CaScSe2, (100) film, about 8 Å thick ({110} on the underlying cubic axes), with Mg for the outermost Ca by HSE06 hybrid DFT → work function 3.46 eV